DFT results

crystal & symmetry & case & theory & remark & result \\
\hline
MgZnSe2 & P-4m2, #115 & Cr dopant on a Zn site, chemically ordered alloy, elemental reservoirs (Δμ_i = 0 for all species) & HSE & a hybrid suits this metal reservoir poorly; not checked against measurements & formation energy with Fermi level in mid gap 0.71 eV; most stable charge with Fermi level in mid gap 0.00 e; formation energy with Fermi level at valence band top (charge +1) -0.04 eV; formation energy with Fermi level at valence band top (charge 0) 0.71 eV; formation energy with Fermi level at valence band top (charge -1) 3.19 eV \\
InAl3P4 & P-43m, #215 & O dopant on a P site, chemically ordered alloy, elemental reservoirs (Δμ_i = 0 for all species) & rev-vdW-DF2 with HSE06 band edges & not checked against measurements & formation energy with Fermi level in mid gap -1.70 eV; most stable charge with Fermi level in mid gap 1 e \\
MgZnO2 & Pmc21 & Re on Zn's site, an ordered alloy, with the pure elements as reservoirs & rev-vdW-DF2 with HSE06 band edges & an unsure finite-size correction; not checked against measurements & formation energy with Fermi level in mid gap 2.64 eV; most stable charge with Fermi level in mid gap 3 e \\
Si2CN4 & Aea2, #41 & interstitial Mn, atoms exchanged with reservoirs of the pure elements & r2SCAN with HSE06 band edges & a lower state may be missing; not checked against measurements & formation energy with Fermi level in mid gap 1.80 eV; most stable charge with Fermi level in mid gap 1 e \\
Al2SbAs & P-4m2, #115 & interstitial Ni, chemically ordered alloy, elemental reservoirs (Δμ_i = 0 for all species) & rev-vdW-DF2 with HSE06 band edges & a lower state may be missing; not checked against measurements & formation energy with Fermi level in mid gap 1.08 eV; most stable charge with Fermi level in mid gap 0.00 e \\
normal spinel MgAl2O4 & - & Sb dopant on an Al site, atoms exchanged with reservoirs of the pure elements & rev-vdW-DF2 with HSE06 band edges & an unsure finite-size correction; not checked against measurements & formation energy with Fermi level in mid gap 7.28 eV; most stable charge with Fermi level in mid gap 2 e \\
Al7BN8 & Cm, #8 & Fe dopant on a B site, chemically ordered alloy, elemental reservoirs (Δμ_i = 0 for all species) & HSE & a hybrid suits this metal reservoir poorly; not checked against measurements & formation energy with Fermi level in mid gap 0.09 eV; most stable charge with Fermi level in mid gap 0.00 e; formation energy with Fermi level at valence band top (charge +1) -0.06 eV; formation energy with Fermi level at valence band top (charge 0) 0.09 eV; formation energy with Fermi level at valence band top (charge -1) 2.88 eV; formation energy with Fermi level at valence band top (charge -3) 12.66 eV \\
ferroelectric LiTaO3 & R3c & Ag on Ta's site, with the pure elements as reservoirs & rev-vdW-DF2 with HSE06 band edges & not checked against measurements & formation energy with Fermi level in mid gap 11.64 eV; most stable charge with Fermi level in mid gap -2 e \\
cubic SrTiO3 & Pm-3m, #221 & Rh dopant on a Ti site, atoms exchanged with reservoirs of the pure elements & r2SCAN with HSE06 band edges & not checked against measurements & formation energy with Fermi level in mid gap 7.71 eV; most stable charge with Fermi level in mid gap -1 e \\
Ge4Se3S & P-1, #2 & Re dopant on a Ge site, ordered alloy, site 2i, nearest neighbors S ×1 and Se ×2, mean distance 2.53 Å, μ set to pure-element values & rev-vdW-DF2 with HSE06 band edges & not checked against measurements & formation energy with Fermi level in mid gap 2.19 eV; most stable charge with Fermi level in mid gap -1 e \\
YAG (Y3Al5O12) & Ia-3d, #230 & interstitial Fe, atoms exchanged with reservoirs of the pure elements & rev-vdW-DF2 with HSE06 band edges & a lower state may be missing; not checked against measurements & formation energy with Fermi level in mid gap 4.32 eV; most stable charge with Fermi level in mid gap 2 e \\
Zn4SeS3 & P-43m, #215 & Fe dopant on a Zn site, chemically ordered alloy, elemental reservoirs (Δμ_i = 0 for all species) & HSE & a hybrid suits this metal reservoir poorly; not checked against measurements & formation energy with Fermi level in mid gap 0.33 eV; most stable charge with Fermi level in mid gap 0.00 e; formation energy with Fermi level at valence band top (charge +1) -0.23 eV; formation energy with Fermi level at valence band top (charge 0) 0.33 eV \\
rhombohedral Bi2Se3 & R-3m & Zr on Bi's site, with the pure elements as reservoirs & r2SCAN+rVV10 with HSE06 band edges & not checked against measurements & formation energy with Fermi level in mid gap -3.20 eV; most stable charge with Fermi level in mid gap 1 e \\
MgZn7Se8 & F-43m, #216 & Mn dopant on a Mg site, chemically ordered alloy, elemental reservoirs (Δμ_i = 0 for all species) & HSE & a hybrid suits this metal reservoir poorly; not checked against measurements & formation energy with Fermi level in mid gap 0.17 eV; most stable charge with Fermi level in mid gap 0.00 e; formation energy with Fermi level at valence band top (charge 0) 0.17 eV \\
BiSbTe3 & P2/m, #10 & Co dopant on a Sb site, chemically ordered alloy, elemental reservoirs (Δμ_i = 0 for all species) & r2SCAN+rVV10 with HSE06 band edges & an unsure finite-size correction; not checked against measurements & formation energy with Fermi level in mid gap 0.84 eV; most stable charge with Fermi level in mid gap -1 e \\
ZnSe & - & interstitial Au, atoms exchanged with reservoirs of the pure elements & rev-vdW-DF2 with HSE06 band edges & a lower state may be missing; not checked against measurements & formation energy with Fermi level in mid gap 2.13 eV; most stable charge with Fermi level in mid gap 1 e \\